Calculated properties

Hg₂SeAt (No. 5); r2SCAN+rVV10; cell volume per atom: 34 A^3/atom
ScHf₃Zn₄ (No. 47); r²SCAN; cell volume per atom: 18 A^3/atom